Relaxed structures from a DFT study of an ordered monolayer of the amine C18H39N (R-NH2 → RNH2*, R = octadecyl) on bare tetragonal SrTiO3(001), TiO2-ended

They can include metastable forms, forms that only their symmetry keeps from distorting, and reference structures, such as a clean host or a free molecule. Many lattices were held, and may come from another functional. Learned potentials proposed many of the starting structures, and made any amorphous part.

A slab (54 C, 117 H, 3 N, 32 O, 8 Sr and 12 Ti atoms), relaxed in rev-vdW-DF2 with the first 20 atoms held:
226
Lattice="5.5023 0 0 0 11.0046 0 0 0 54" pbc="T T F"
O 1.368 1.44 1.019
O 4.113 1.425 1.011
O 1.376 4.192 1.007
O 4.133 4.176 1
O 1.368 6.943 1.019
O 4.113 6.927 1.011
O 1.376 9.694 1.007
O 4.133 9.678 1
Ti 2.747 2.672 1.094
Ti 5.495 5.42 1.092
Ti 2.747 8.175 1.094
Ti 5.495 10.922 1.092
Sr 5.501 2.709 2.84
Sr 2.739 5.46 2.839
Sr 5.501 8.211 2.84
Sr 2.739 10.963 2.839
O 5.492 0.015 2.94
O 2.755 2.787 2.94
O 5.492 5.518 2.94
O 2.755 8.289 2.94
O 1.543 1.242 4.852
O 4.289 1.554 4.937
Ti 2.724 2.688 4.936
O 1.221 3.994 4.905
Ti 5.468 5.441 4.93
O 1.525 6.746 4.88
O 4.275 7.054 4.931
Ti 2.719 8.186 4.934
O 1.229 9.505 4.884
Ti 5.481 10.954 4.89
O 3.971 4.303 4.961
O 3.992 9.808 4.975
O 0.131 0.069 6.859
O 2.697 2.729 6.9
O 0.065 5.519 6.889
Sr 5.449 8.226 6.93
O 2.672 8.253 6.885
Sr 5.447 2.77 6.969
Sr 2.698 5.486 6.984
Sr 2.74 11.002 6.957
Ti 5.452 0.007 8.685
O 4.21 9.625 8.683
O 4.168 1.338 8.817
Ti 2.629 2.759 8.83
O 4.173 4.115 8.814
Ti 5.391 5.515 8.804
O 4.13 6.866 8.801
Ti 2.619 8.254 8.805
O 1.424 4.147 8.919
O 1.38 6.906 8.906
O 1.424 9.667 8.945
O 1.395 1.382 8.971
H 4.319 8.336 10.597
H 3.058 10.524 10.585
H 3.309 1.502 10.938
N 3.097 2.499 11.039
N 3.37 8.508 10.96
N 5.382 5.436 11.101
H 3.984 2.995 11.155
H 0.085 4.438 11.217
H 4.405 5.603 11.366
H 1.827 6.019 11.455
C 3.251 9.89 11.466
H 0.652 7.316 11.589
H 5.388 10.126 11.635
H 3.159 7.812 11.68
H 1.176 2.275 11.767
C 0.828 6.26 11.862
H 1.92 3.867 12.048
C 2.109 2.782 12.078
H 2.35 9.942 12.105
C 4.483 10.373 12.228
H 4.462 0.473 12.291
C 0.792 6.072 13.381
C 2.474 2.378 13.511
H 2.677 1.292 13.554
H 4.581 2.924 13.576
H 0.884 4.996 13.625
H 2.877 6.592 13.636
H 4.795 8.737 13.641
C 4.619 9.83 13.65
H 5.307 6.385 13.774
H 1.761 7.935 13.931
H 1.204 10.332 13.924
H 3.471 4.24 13.99
H 1.579 2.54 14.143
C 3.644 3.152 14.122
C 1.9 6.849 14.098
H 3.661 9.981 14.188
H 0.08 0.628 14.312
C 0.231 10.54 14.412
C 3.832 2.85 15.613
C 1.984 6.566 15.6
H 4.047 1.772 15.746
H 0.394 3.489 15.801
H 2.151 5.482 15.757
H 4.056 7.15 15.821
C 0.323 10.195 15.893
H 0.522 9.114 16.023
H 2.87 3.027 16.136
H 4.714 4.755 16.146
H 1.006 6.788 16.071
H 2.382 10.819 16.123
H 2.905 8.443 16.166
C 4.923 3.677 16.295
C 3.083 7.359 16.309
H 1.2 1.085 16.441
H 4.846 10.381 16.376
C 1.4 0.007 16.601
C 5.049 3.387 17.793
C 3.193 7.056 17.805
H 5.257 2.31 17.944
H 3.391 5.976 17.95
H 1.607 4.021 18.012
H 5.255 7.679 18.028
C 1.504 10.736 18.097
H 3.561 0.37 18.299
H 4.073 3.573 18.283
H 0.424 5.293 18.334
H 2.215 7.249 18.29
H 1.707 9.661 18.264
H 4.079 8.953 18.36
C 0.626 4.215 18.492
C 4.276 7.874 18.511
H 2.377 1.643 18.606
H 0.525 10.935 18.577
C 2.582 0.568 18.78
C 0.733 3.934 19.992
C 4.387 7.585 20.009
H 0.934 2.857 20.153
H 2.791 4.565 20.218
H 4.591 6.508 20.165
H 0.943 8.221 20.23
C 2.69 0.305 20.278
H 2.891 10.234 20.449
H 4.749 0.937 20.481
H 5.255 4.129 20.472
H 1.61 5.839 20.533
H 3.407 7.776 20.492
H 5.261 9.492 20.548
C 1.81 4.761 20.694
C 5.464 8.415 20.709
H 1.712 0.507 20.759
H 3.569 2.215 20.79
C 3.77 1.139 20.961
C 1.912 4.483 22.195
C 0.07 8.139 22.209
H 2.114 3.406 22.357
H 3.969 5.119 22.42
H 0.276 7.063 22.372
H 2.126 8.783 22.424
C 3.875 0.871 22.46
H 4.07 10.798 22.628
H 0.434 1.492 22.676
H 0.93 4.678 22.671
H 2.784 6.389 22.737
H 4.592 8.331 22.688
H 0.938 10.05 22.746
H 2.896 1.075 22.938
C 2.987 5.312 22.897
C 1.145 8.973 22.905
H 4.762 2.774 22.985
C 4.957 1.697 23.152
C 3.091 5.032 24.397
C 1.256 8.695 24.404
H 3.293 3.955 24.558
H 5.148 5.666 24.62
H 1.461 7.618 24.565
H 3.314 9.332 24.627
C 5.053 1.422 24.651
H 5.244 0.343 24.815
H 1.612 2.038 24.882
H 2.11 5.226 24.875
H 3.965 6.939 24.933
H 0.276 8.886 24.885
H 2.129 10.603 24.944
H 4.072 1.626 25.124
C 4.167 5.862 25.097
C 2.332 9.525 25.104
H 0.438 3.321 25.191
C 0.63 2.242 25.354
C 4.273 5.59 26.598
C 2.434 9.246 26.603
H 4.476 4.514 26.765
H 0.826 6.227 26.804
H 2.635 8.169 26.764
H 4.492 9.874 26.839
C 0.72 1.961 26.853
H 0.908 0.881 27.013
H 3.311 0.147 27.138
H 2.781 2.575 27.089
H 3.293 5.786 27.076
H 5.146 7.501 27.113
H 1.452 9.44 27.078
H 5.239 2.165 27.322
C 5.351 6.426 27.287
C 3.508 10.075 27.308
H 1.609 3.857 27.403
C 1.799 2.777 27.563
C 5.47 6.17 28.789
C 3.6 9.809 28.81
H 0.17 5.096 28.968
H 2.026 6.801 28.962
H 3.793 8.733 28.986
C 1.897 2.495 29.063
H 0.16 10.402 29.058
H 2.076 1.415 29.22
H 4.505 0.705 29.297
H 3.982 3.088 29.303
H 4.498 6.378 29.279
H 0.854 8.081 29.268
H 2.618 10.018 29.281
H 0.922 2.711 29.54
C 1.058 7.01 29.455
C 4.679 10.638 29.506
H 2.82 4.39 29.625
C 2.995 3.309 29.745
H 3.057 3.094 30.824
C 1.182 6.765 30.957
C 4.73 10.411 31.015
H 1.43 5.712 31.17
H 4.923 9.352 31.252
H 1.968 7.393 31.407
H 0.021 0.006 31.491
H 0.236 6.991 31.476
H 3.772 10.688 31.488

A slab (54 C, 117 H, 3 N, 32 O, 8 Sr and 12 Ti atoms), relaxed in rev-vdW-DF2 with the first 20 atoms held:
226
Lattice="5.5023 0 0 0 11.0046 0 0 0 54" pbc="T T F"
O 1.368 1.44 1.019
O 4.113 1.425 1.011
O 1.376 4.192 1.007
O 4.133 4.176 1
O 1.368 6.943 1.019
O 4.113 6.927 1.011
O 1.376 9.694 1.007
O 4.133 9.678 1
Ti 2.747 2.672 1.094
Ti 5.495 5.42 1.092
Ti 2.747 8.175 1.094
Ti 5.495 10.922 1.092
Sr 5.501 2.709 2.84
Sr 2.739 5.46 2.839
Sr 5.501 8.211 2.84
Sr 2.739 10.963 2.839
O 5.492 0.015 2.94
O 2.755 2.787 2.94
O 5.492 5.518 2.94
O 2.755 8.289 2.94
O 1.523 1.242 4.902
O 4.286 1.566 4.909
Ti 2.754 2.662 4.94
O 1.215 4.012 4.935
O 3.963 4.313 4.917
Ti 5.476 5.425 4.886
O 1.534 6.758 4.909
O 4.293 7.068 4.872
Ti 2.769 8.175 4.933
O 3.964 9.819 4.917
Ti 5.481 10.932 4.935
O 1.223 9.504 4.962
O 5.462 0.032 6.903
O 2.721 2.747 6.88
Sr 2.721 5.431 6.925
O 5.464 5.597 6.85
Sr 0.015 8.228 6.942
O 2.835 8.233 6.904
Sr 5.494 2.676 6.985
Sr 2.737 10.942 6.99
O 4.145 4.166 8.716
Ti 5.488 5.438 8.681
Ti 2.74 2.649 8.809
O 1.361 4.209 8.838
O 1.351 6.913 8.78
Ti 2.76 8.109 8.827
O 1.383 9.67 8.813
Ti 5.49 10.871 8.823
O 1.356 1.441 8.883
O 4.092 1.407 8.871
O 4.131 9.634 8.931
O 4.122 6.87 9.037
H 3.025 4.406 10.557
H 0.089 1.419 10.782
N 0.031 0.424 11.036
N 2.966 3.458 10.957
H 0.332 8.273 11.024
N 2.416 8.343 11.056
H 2.486 9.365 11.081
H 3.486 0.406 11.307
H 3.896 3.22 11.316
H 0.921 0.164 11.471
H 0.979 3.645 11.483
H 1.116 6.777 11.532
H 3.229 7.951 11.543
C 1.151 7.875 11.65
C 4.382 0.115 11.886
C 1.925 3.347 11.973
H 4.349 10.023 12.007
H 1.821 2.281 12.248
H 2.197 5.239 13.011
C 1.01 8.267 13.124
H 4.371 1.871 13.17
H 1.039 9.372 13.208
C 4.382 0.769 13.27
C 2.138 4.16 13.252
H 4.353 8.1 13.306
H 2.254 0.571 13.614
H 3.11 3.885 13.708
H 1.9 7.902 13.673
H 5.328 0.518 13.791
H 0.049 4.213 13.795
H 5.231 6.644 13.792
C 5.26 7.75 13.836
C 3.202 0.308 14.125
C 1.01 3.882 14.241
H 3.212 10.207 14.187
H 0.917 2.785 14.36
C 5.192 8.213 15.296
H 5.196 9.321 15.325
C 3.181 0.883 15.541
H 3.159 1.989 15.499
C 1.153 4.498 15.629
H 1.167 5.603 15.566
H 3.052 7.999 15.56
H 0.616 7.899 15.817
H 1.053 0.671 15.87
H 4.127 0.616 16.054
H 2.126 4.202 16.07
H 4.552 4.309 16.074
H 3.985 6.583 16.054
C 3.983 7.691 16.074
H 2.003 10.267 16.35
C 1.999 0.37 16.363
C 0.018 4.027 16.536
H 0.022 2.919 16.556
C 3.936 8.172 17.527
H 3.879 9.278 17.55
C 1.984 0.849 17.815
H 1.952 1.956 17.845
H 1.817 7.841 17.822
C 0.053 4.541 17.971
H 5.484 5.646 17.984
H 4.889 7.911 18.03
H 5.363 0.584 18.132
H 2.934 0.559 18.305
H 3.456 4.174 18.321
H 2.835 6.472 18.281
C 2.771 7.577 18.32
H 1.028 4.291 18.434
H 0.834 10.172 18.536
C 0.811 0.273 18.609
H 4.508 2.826 18.755
C 4.426 3.931 18.798
C 2.713 8.024 19.783
H 2.599 9.124 19.834
C 0.792 0.677 20.082
H 0.615 7.584 20.081
H 0.723 1.779 20.17
C 4.387 4.369 20.259
H 4.259 5.467 20.321
H 3.682 7.799 20.273
H 4.184 0.304 20.382
H 2.3 3.887 20.543
H 1.698 6.251 20.494
H 1.755 0.396 20.552
C 1.584 7.351 20.567
H 5.361 4.15 20.739
H 5.221 9.928 20.751
C 5.147 0.024 20.854
H 3.407 2.574 20.953
C 3.271 3.671 21.032
C 1.516 7.751 22.042
H 1.381 8.847 22.126
C 5.104 0.388 22.338
H 4.927 7.266 22.32
H 5.003 1.485 22.452
C 3.189 4.061 22.505
H 2.487 7.53 22.526
H 3.034 5.154 22.595
H 3.004 10.953 22.609
H 0.528 5.941 22.699
H 0.569 0.124 22.809
H 1.107 3.535 22.759
C 0.396 7.036 22.802
H 4.16 3.852 22.995
H 4.077 9.595 22.958
H 2.232 2.228 23.138
C 3.971 10.69 23.084
C 2.079 3.32 23.247
C 0.318 7.395 24.287
H 0.171 8.487 24.4
H 3.733 6.88 24.544
C 3.904 0.018 24.574
H 3.777 1.11 24.708
C 1.985 3.671 24.729
H 1.818 4.76 24.844
H 1.289 7.171 24.77
H 1.811 10.535 24.818
H 4.85 5.558 24.897
H 5.412 3.113 24.964
C 4.706 6.649 25.024
H 4.872 10.771 25.05
H 2.958 3.463 25.218
H 2.908 9.192 25.151
H 1.05 1.815 25.327
C 2.779 10.283 25.296
C 0.882 2.903 25.453
C 4.621 6.975 26.516
H 4.463 8.063 26.65
H 2.541 6.431 26.765
C 2.693 10.589 26.791
H 2.546 0.672 26.939
C 0.778 3.231 26.941
H 0.094 6.753 26.994
H 0.609 10.061 27.003
H 4.208 2.659 27.15
H 0.603 4.317 27.069
H 3.673 5.118 27.101
C 3.517 6.206 27.242
H 1.724 8.734 27.334
H 3.662 10.349 27.271
H 1.75 3.024 27.431
H 5.351 1.362 27.504
C 1.574 9.82 27.491
C 5.176 2.447 27.646
C 3.43 6.514 28.736
H 3.27 7.6 28.881
H 1.354 5.964 28.977
C 1.463 10.106 28.988
H 1.313 0.187 29.148
C 5.049 2.748 29.139
H 4.403 6.289 29.215
H 4.879 9.578 29.158
H 2.971 2.182 29.283
H 4.881 3.834 29.285
H 2.487 4.656 29.313
C 2.326 5.74 29.456
H 0.484 8.248 29.492
H 2.422 9.858 29.486
H 0.505 2.52 29.648
H 4.099 0.879 29.652
C 0.331 9.33 29.66
C 3.921 1.96 29.804
C 2.249 6.061 30.948
H 2.04 7.13 31.113
C 0.213 9.612 31.156
C 3.767 2.255 31.294
H 0.018 10.681 31.344
H 1.457 5.483 31.45
H 3.531 3.318 31.466
H 3.203 5.83 31.451
H 4.896 9.036 31.616
H 2.96 1.656 31.745
H 1.144 9.349 31.685
H 4.697 2.031 31.843

A slab (54 C, 117 H, 3 N, 32 O, 8 Sr and 12 Ti atoms), relaxed in rev-vdW-DF2 with the first 20 atoms held:
226
Lattice="5.5023 0 0 0 11.0046 0 0 0 54" pbc="T T F"
O 1.368 1.44 1.019
O 4.113 1.425 1.011
O 1.376 4.192 1.007
O 4.133 4.176 1
O 1.368 6.943 1.019
O 4.113 6.927 1.011
O 1.376 9.694 1.007
O 4.133 9.678 1
Ti 2.747 2.672 1.094
Ti 5.495 5.42 1.092
Ti 2.747 8.175 1.094
Ti 5.495 10.922 1.092
Sr 5.501 2.709 2.84
Sr 2.739 5.46 2.839
Sr 5.501 8.211 2.84
Sr 2.739 10.963 2.839
O 5.492 0.015 2.94
O 2.755 2.787 2.94
O 5.492 5.518 2.94
O 2.755 8.289 2.94
O 1.223 9.499 4.829
O 1.514 1.258 4.897
Ti 2.776 2.71 4.931
O 1.199 3.996 4.885
O 3.943 4.302 4.892
Ti 0 5.422 4.935
O 1.497 6.761 4.931
O 4.245 7.053 4.942
Ti 2.762 8.201 4.889
O 3.983 9.808 4.922
Ti 0.036 10.934 4.938
O 4.263 1.541 5.013
O 2.664 8.387 6.846
Sr 2.842 0.034 6.917
O 2.662 2.826 6.888
O 5.454 5.455 6.878
Sr 0 8.224 6.907
O 0.141 10.912 6.92
Sr 0.052 2.718 6.994
Sr 2.758 5.475 6.972
O 4.11 1.406 8.719
O 1.325 6.925 8.665
Ti 2.789 8.262 8.679
Ti 2.854 2.727 8.799
Ti 0.059 5.478 8.804
O 4.032 6.911 8.812
O 4.088 9.631 8.758
O 1.352 1.368 8.899
O 1.313 4.168 8.931
O 4.079 4.155 8.874
Ti 0.156 10.937 8.858
O 1.367 9.602 9.188
H 0.08 7.251 10.532
H 3.846 10.717 10.489
N 4.687 0.089 10.956
H 2.218 6.2 10.992
N 0.146 6.313 10.954
H 4.562 1.099 11.051
N 2.64 2.757 11.054
H 1.775 3.309 11.089
H 4.701 3.043 11.333
H 2.429 1.802 11.358
H 3.705 4.457 11.546
H 4.821 6.182 11.544
C 1.39 6.172 11.724
C 3.749 3.385 11.785
H 5.128 9.379 12.071
H 1.391 5.167 12.185
H 1.691 8.223 12.342
C 4.931 10.451 12.25
H 1.553 10.76 12.549
H 0.551 1.194 12.81
C 1.58 7.228 12.816
H 4.028 10.506 12.899
C 0.596 0.101 12.987
H 3.711 6.999 13.147
C 3.764 3.163 13.294
H 0.659 7.276 13.432
H 3.774 2.078 13.517
H 0.398 3.41 13.518
H 2.83 3.559 13.738
H 4.979 4.91 13.677
C 2.771 6.942 13.731
C 4.972 3.836 13.946
H 2.699 5.903 14.108
C 0.569 10.864 14.498
H 2.984 8.933 14.554
H 0.612 9.779 14.711
H 2.673 0.196 14.884
H 5.098 0.21 14.896
C 2.866 7.896 14.922
H 1.678 1.652 14.959
C 1.696 0.581 15.237
H 4.971 7.619 15.353
C 5.013 3.715 15.467
H 1.907 7.874 15.478
H 1.648 3.965 15.708
H 5.017 2.647 15.759
H 0.732 5.479 15.753
H 4.082 4.142 15.889
C 4.004 7.57 15.891
C 0.714 4.423 16.09
H 3.899 6.525 16.242
H 4.147 9.553 16.742
C 1.632 0.464 16.76
H 3.743 0.783 17.098
H 0.665 0.871 17.119
H 2.777 2.259 17.13
C 4.047 8.509 17.096
H 1.643 10.401 17.054
C 2.78 1.2 17.452
C 0.718 4.381 17.616
H 0.645 8.27 17.558
H 3.076 8.459 17.629
H 2.852 4.621 17.88
H 1.946 6.142 17.889
H 0.693 3.328 17.957
H 5.286 4.841 17.993
C 5.173 8.202 18.083
C 1.916 5.092 18.242
H 5.084 7.155 18.43
H 5.248 10.188 18.938
C 2.74 1.14 18.979
H 2.741 0.082 19.307
H 4.862 1.437 19.274
H 1.786 1.572 19.34
H 3.918 2.929 19.291
C 5.182 9.14 19.29
C 3.91 1.876 19.634
H 1.786 8.953 19.743
C 1.896 5.071 19.768
H 4.213 9.058 19.822
H 1.859 4.022 20.122
H 4.027 5.308 20.055
H 0.958 5.541 20.125
H 3.123 6.83 20.052
C 0.817 8.868 20.274
C 3.088 5.78 20.406
H 0.755 7.821 20.629
H 0.859 10.86 21.117
C 3.887 1.84 21.161
H 0.511 2.127 21.443
H 3.881 0.787 21.503
H 2.939 2.284 21.524
H 5.077 3.625 21.457
C 0.814 9.812 21.475
C 5.065 2.574 21.803
C 3.053 5.762 21.933
H 2.926 9.657 21.911
H 5.352 9.716 22.014
H 5.182 5.996 22.23
H 4.281 7.519 22.225
H 3.01 4.714 22.288
H 2.114 6.236 22.281
C 1.962 9.562 22.451
C 4.243 6.47 22.578
H 1.917 8.517 22.812
H 1.996 0.553 23.288
C 5.044 2.541 23.331
H 1.668 2.822 23.619
H 0.737 4.323 23.63
C 1.959 10.511 23.649
H 5.036 1.488 23.674
H 4.096 2.986 23.693
C 0.72 3.272 23.976
C 4.203 6.451 24.104
H 4.075 10.37 24.074
H 0.999 10.41 24.193
H 0.831 6.681 24.402
H 3.264 6.928 24.45
H 5.434 8.205 24.396
H 4.156 5.403 24.46
C 3.114 10.268 24.618
C 5.394 7.156 24.75
H 3.077 9.221 24.977
H 3.156 1.256 25.466
C 0.69 3.236 25.503
C 3.112 0.208 25.82
H 0.675 2.182 25.843
H 2.815 3.506 25.808
H 1.89 5.012 25.817
H 5.244 3.685 25.86
C 1.867 3.959 26.159
H 5.225 0.055 26.256
C 5.356 7.14 26.277
H 2.149 0.108 26.359
H 5.308 6.094 26.636
H 1.984 7.365 26.572
H 4.419 7.62 26.623
H 1.09 8.892 26.55
C 4.261 10.953 26.793
C 1.048 7.847 26.916
H 4.218 9.9 27.132
H 4.34 1.923 27.678
C 1.822 3.917 27.686
C 4.257 0.87 28.011
H 1.795 2.862 28.021
H 3.946 4.166 28.018
H 0.874 4.372 28.034
H 3.038 5.68 28.012
C 2.997 4.629 28.355
C 1.014 7.852 28.444
H 0.849 0.63 28.477
H 3.281 0.791 28.531
H 2.27 9.595 28.646
H 0.974 6.811 28.818
H 3.139 8.062 28.76
H 0.076 8.331 28.786
C 5.378 0.557 29.001
C 2.208 8.575 29.067
H 5.286 10.509 29.324
H 0.001 2.526 29.93
C 2.936 4.594 29.883
C 5.382 1.471 30.224
H 2.887 3.542 30.22
H 1.993 5.064 30.219
H 4.183 6.351 30.236
H 5.073 4.814 30.263
C 4.122 5.295 30.545
C 2.142 8.655 30.591
H 4.435 1.387 30.783
H 0.699 1.221 30.916
H 1.247 9.21 30.919
H 2.092 7.65 31.043
H 3.024 9.166 31.01
H 4.049 5.269 31.643

A slab (32 O, 8 Sr and 12 Ti atoms), relaxed in rev-vdW-DF2 with the first 20 atoms held:
52
Lattice="5.5023 0 0 0 11.0046 0 0 0 54" pbc="T T F"
O 1.368 1.44 1.019
O 4.113 1.425 1.011
O 1.376 4.192 1.007
O 4.133 4.176 1
O 1.368 6.943 1.019
O 4.113 6.927 1.011
O 1.376 9.694 1.007
O 4.133 9.678 1
Ti 2.747 2.672 1.094
Ti 5.495 5.42 1.092
Ti 2.747 8.175 1.094
Ti 5.495 10.922 1.092
Sr 5.501 2.709 2.84
Sr 2.739 5.46 2.839
Sr 5.501 8.211 2.84
Sr 2.739 10.963 2.839
O 5.492 0.015 2.94
O 2.755 2.787 2.94
O 5.492 5.518 2.94
O 2.755 8.289 2.94
O 1.527 1.252 4.903
O 4.284 1.573 4.914
Ti 2.766 2.675 4.914
O 1.208 4.002 4.918
O 3.955 4.325 4.925
Ti 5.494 5.427 4.913
O 1.529 6.752 4.903
O 4.285 7.076 4.911
Ti 2.767 8.179 4.914
O 1.206 9.502 4.919
O 3.952 9.828 4.921
Ti 5.491 10.928 4.914
O 5.484 0.022 6.886
O 2.732 2.756 6.885
O 5.489 5.529 6.888
O 2.736 8.255 6.887
Sr 0.014 2.733 6.993
Sr 2.756 5.482 6.992
Sr 0.014 8.237 6.999
Sr 2.752 10.983 6.997
Ti 2.797 2.739 8.75
Ti 0.044 10.996 8.75
O 1.31 1.397 8.841
O 4.061 1.369 8.843
O 1.338 4.143 8.834
O 4.089 4.124 8.829
Ti 0.046 5.494 8.751
O 4.069 6.872 8.844
Ti 2.798 8.238 8.751
O 1.339 9.648 8.828
O 4.089 9.626 8.834
O 1.318 6.898 8.85

A slab (18 C, 39 H, 1 N, 16 O, 4 Sr and 6 Ti atoms), relaxed in rev-vdW-DF2 with the first 10 atoms held:
84
Lattice="5.5023 0 0 0 5.5023 0 0 0 54" pbc="T T F"
O 1.368 1.44 1.019
O 4.113 1.425 1.011
O 1.376 4.192 1.007
O 4.133 4.176 1
Ti 2.747 2.672 1.094
Ti 5.495 5.42 1.092
Sr 5.501 2.709 2.84
Sr 2.739 5.46 2.839
O 5.492 0.015 2.94
O 2.755 2.787 2.94
Ti 5.431 0 4.895
O 1.559 1.216 4.858
O 4.311 1.542 4.891
Ti 2.677 2.71 4.949
O 1.252 3.989 4.943
O 4.01 4.284 4.978
O 0.053 0.106 6.874
O 2.739 2.669 6.894
Sr 5.43 2.77 6.964
Sr 2.701 5.474 6.97
Ti 5.422 0.013 8.71
Ti 2.633 2.708 8.843
O 1.393 4.12 8.807
O 4.172 4.163 8.762
O 4.183 1.395 8.892
O 1.416 1.349 8.986
H 3.938 3.527 10.844
N 3.064 3.02 11.022
H 0.516 2.524 11.206
H 1.855 4.697 11.203
H 3.302 2.132 11.474
C 2.114 3.819 11.818
C 0.871 2.995 12.142
H 0.077 3.678 12.494
H 5.113 0.487 12.654
H 2.577 4.181 12.759
H 1.942 1.262 12.919
C 1.118 1.938 13.221
C 5.394 1.082 13.547
H 4.53 1.742 13.76
H 1.459 2.442 14.147
H 4.215 4.111 14.192
H 1.013 5.028 14.555
C 0.12 0.155 14.743
C 4.431 4.755 15.065
H 3.526 5.378 15.212
H 0.365 0.77 15.631
H 3.322 2.272 15.682
H 0.068 3.279 16.164
C 4.643 3.872 16.295
C 3.473 2.926 16.564
H 2.54 3.517 16.664
H 2.374 0.433 17.168
H 4.814 4.511 17.183
H 4.596 1.479 17.716
C 3.655 2.057 17.808
C 2.492 1.094 18.049
H 1.549 1.672 18.121
H 3.784 2.707 18.695
H 1.391 4.106 18.66
H 3.603 5.168 19.237
C 2.656 0.238 19.305
C 1.497 4.772 19.538
H 0.55 5.345 19.599
H 2.766 0.899 20.186
H 0.393 2.287 20.164
H 2.604 3.355 20.742
C 1.656 3.926 20.802
C 0.497 2.958 21.039
H 5.052 3.531 21.095
H 4.884 0.483 21.671
H 1.761 4.595 21.678
H 1.598 1.54 22.247
C 0.654 2.117 22.306
C 4.992 1.154 22.546
H 4.048 1.73 22.606
H 0.761 2.787 23.181
H 3.844 4.176 23.195
H 0.587 5.235 23.748
C 5.149 0.312 23.813
C 3.976 4.863 24.048
H 3.033 5.423 24.171
H 5.265 0.984 24.683
H 4.121 4.251 24.952

A slab (18 C, 39 H, 1 N, 16 O, 4 Sr and 6 Ti atoms), relaxed in rev-vdW-DF2 with the first 10 atoms held:
84
Lattice="5.5023 0 0 0 5.5023 0 0 0 54" pbc="T T F"
O 1.368 1.44 1.019
O 4.113 1.425 1.011
O 1.376 4.192 1.007
O 4.133 4.176 1
Ti 2.747 2.672 1.094
Ti 5.495 5.42 1.092
Sr 5.501 2.709 2.84
Sr 2.739 5.46 2.839
O 5.492 0.015 2.94
O 2.755 2.787 2.94
O 1.535 1.253 4.913
O 4.291 1.575 4.899
Ti 2.751 2.674 4.893
O 1.219 4.001 4.941
O 3.954 4.322 4.916
Ti 5.467 5.427 4.949
O 5.482 0.03 6.895
O 2.798 2.751 6.877
Sr 5.482 2.712 6.983
Sr 2.698 5.471 6.973
Ti 2.684 2.725 8.715
O 1.415 1.405 8.816
O 1.433 4.138 8.833
Ti 5.399 5.457 8.842
O 4.144 1.377 8.924
O 4.17 4.107 8.871
H 1.19 0.72 10.86
N 0.325 0.191 11.036
H 4.576 3.189 11.246
H 5.123 0.855 11.375
H 1.351 3.965 11.579
C 0.535 4.59 11.985
C 4.783 3.743 12.18
H 3.913 4.408 12.346
H 3.518 1.272 12.761
H 0.868 4.978 12.968
H 0.335 2.168 13.231
C 4.939 2.803 13.375
C 3.73 1.908 13.645
H 2.829 2.538 13.779
H 5.144 3.403 14.285
H 2.632 4.903 14.288
H 4.856 0.436 14.764
C 3.924 1.026 14.881
C 2.761 0.076 15.155
H 1.821 0.658 15.232
H 4.087 1.675 15.764
H 1.683 3.091 15.795
H 3.89 4.17 16.349
C 2.941 4.738 16.42
C 1.788 3.765 16.667
H 0.837 4.333 16.725
H 0.71 1.274 17.297
H 3.053 5.409 17.294
H 2.907 2.365 17.878
C 1.954 2.928 17.935
C 0.804 1.949 18.171
H 5.352 2.512 18.222
H 2.051 3.6 18.81
H 5.228 4.957 18.807
H 1.919 0.553 19.392
C 0.965 1.115 19.442
C 5.317 0.135 19.677
H 4.362 0.696 19.72
H 1.057 1.789 20.315
H 4.23 3.154 20.326
H 0.925 4.249 20.912
C 5.473 4.812 20.954
C 4.321 3.836 21.194
H 3.369 4.401 21.237
H 3.224 1.361 21.843
H 0.061 5.493 21.822
H 5.426 2.442 22.427
C 4.476 3.011 22.472
C 3.318 2.042 22.712
H 2.369 2.611 22.755
H 4.572 3.691 23.34
H 2.188 5.061 23.363
H 4.413 0.645 23.943
C 3.466 1.214 23.989
C 2.299 0.253 24.213
H 1.349 0.804 24.314
H 3.561 1.895 24.854
H 2.435 5.152 25.124

A slab (18 C, 39 H, 1 N, 16 O, 4 Sr and 6 Ti atoms), relaxed in rev-vdW-DF2 with the first 10 atoms held:
84
Lattice="5.5023 0 0 0 5.5023 0 0 0 54" pbc="T T F"
O 1.368 1.44 1.019
O 4.113 1.425 1.011
O 1.376 4.192 1.007
O 4.133 4.176 1
Ti 2.747 2.672 1.094
Ti 5.495 5.42 1.092
Sr 5.501 2.709 2.84
Sr 2.739 5.46 2.839
O 5.492 0.015 2.94
O 2.755 2.787 2.94
O 1.525 1.251 4.895
O 4.277 1.572 4.931
Ti 2.766 2.685 4.893
O 1.208 3.997 4.908
O 3.951 4.318 4.932
Ti 0 5.431 4.948
O 0.004 0.009 6.895
O 2.697 2.758 6.876
Sr 0.017 2.75 6.982
Sr 2.777 5.493 6.973
Ti 2.813 2.76 8.715
Ti 0.093 0.033 8.844
O 4.049 1.36 8.839
O 4.076 4.095 8.82
O 1.316 1.4 8.881
O 1.344 4.131 8.906
H 4.321 4.782 10.884
N 5.185 5.317 11.048
H 0.928 2.328 11.266
H 0.393 4.658 11.384
H 4.159 1.541 11.598
C 4.977 0.917 12.001
C 0.728 1.767 12.197
H 1.602 1.103 12.352
H 1.976 4.25 12.789
H 4.646 0.525 12.984
H 5.173 3.326 13.27
C 0.576 2.698 13.401
C 1.779 3.603 13.669
H 2.689 2.982 13.786
H 2.847 0.62 14.314
H 0.385 2.089 14.308
H 0.647 5.047 14.818
C 1.59 4.472 14.915
H 3.693 4.872 15.235
C 2.742 5.44 15.179
H 3.792 2.438 15.817
H 1.452 3.813 15.796
H 1.616 1.321 16.407
C 2.574 0.765 16.453
H 4.679 1.196 16.709
C 3.72 1.752 16.683
H 2.49 0.088 17.325
H 4.786 4.245 17.306
H 2.618 3.124 17.946
C 3.58 2.572 17.966
H 0.184 3.01 18.194
C 4.726 3.562 18.177
H 0.289 0.562 18.791
H 3.518 1.888 18.835
H 3.632 4.934 19.444
C 4.595 4.386 19.458
H 1.199 4.831 19.673
C 0.236 5.38 19.661
H 1.308 2.376 20.291
H 4.541 3.705 20.329
C 0.107 0.697 20.945
H 4.647 1.248 20.933
H 2.213 1.136 21.167
C 1.252 1.688 21.156
H 0.051 0.011 21.812
H 2.34 4.172 21.8
C 1.123 2.502 22.445
H 0.167 3.06 22.429
H 3.233 2.921 22.674
C 2.277 3.48 22.663
H 3.397 0.467 23.314
H 1.058 1.813 23.309
H 1.201 4.852 23.941
C 2.155 4.292 23.953
H 4.275 4.721 24.226
C 3.317 5.263 24.158
H 2.091 3.599 24.813
H 3.2 0.35 25.08
